DFT results

DFT-r2SCAN predicts that Au2PbSb (P4/mmm, #123) has a density of 12.33 g/cm3, an avg. NN distance r_NN of 2.894 Å, a length of lattice vector a of 4.102 Å, a c lattice constant of 5.788 Å and an avg. NN distance at the Pb site (6 neighbors) of 2.898 Å.

HSE06+D3 predicts that SiH8 (I-4m2, #119) (external pressure of 1 GPa) has a density of 0.675 g/cm3 and an avg. NN distance r_NN of 1.154 Å.

DFT-r2SCAN gives Ag3In5 (Cm, #8) a density of 8.343 g/cm3, an avg. NN distance r_NN of 2.895 Å, a length of lattice vector a of 18.51 Å, a length of lattice vector b of 3.298 Å, a c lattice constant of 5.882 Å and a cell angle beta (conventional cell) of 95.70 deg.

DFT-r2SCAN gives Fe4CoSe8 (C2/m, #12) a density of 6.453 g/cm3, an avg. NN distance r_NN of 2.409 Å, a length of lattice vector a of 11.01 Å, a length of lattice vector b of 6.977 Å, a c lattice constant of 8.102 Å and a cell angle beta (conventional cell) of 130.9 deg.

DFT-r2SCAN predicts that HfSb (R3m, #160) has a density of 10.29 g/cm3, an avg. NN distance r_NN of 2.872 Å, a length of lattice vector a of 3.992 Å, a c lattice constant of 21.07 Å and a minimum distance from Hf to any other atom of 2.845 Å.

DFT-PBEsol predicts that Li2MgSnTe4 (I-4, #82) has a density of 4.299 g/cm3, an avg. NN distance r_NN of 2.731 Å, a length of lattice vector a of 6.442 Å, a c lattice constant of 12.42 Å and an avg. NN distance at the Sn site (4 neighbors) of 2.766 Å.

DFT-r2SCAN gives Hf2W2C3 (C2/m, #12) a density of 14.27 g/cm3, an avg. NN distance r_NN of 2.141 Å, a length of lattice vector a of 10.71 Å, a length of lattice vector b of 3.166 Å, a c lattice constant of 5.420 Å and a cell angle beta (conventional cell) of 105.6 deg.

DFT-r2SCAN gives GaB4Sb3P2 (R3m, #160) a density of 5.004 g/cm3, an avg. NN distance r_NN of 2.172 Å, a length of lattice vector a of 3.384 Å and a c lattice constant of 54.23 Å.